{"compound": "bare Ge(100), with buckled dimers (p(2×2))", "system": "surface Ge atom (bonded to 3 Ge, and to N of the adsorbate; 0.5 Å below the adsorbate-free surface's top heavy atom) beside intact adsorbed NMe3, coverage 0.78 per nm²", "method": "PBEsol ΔSCF on r²SCAN+rVV10 geometries", "remark": "a 3p hole stands in for the 3d one", "Ge 3d5/2 core-level binding energy (CLBE, from the surface's pre-adsorption vacuum level, aligned to one measured peak) [eV]": 34.17, "binding energy offset of the germanium 3d5/2 photoemission peak from the substrate's own peak [eV]": 0.34}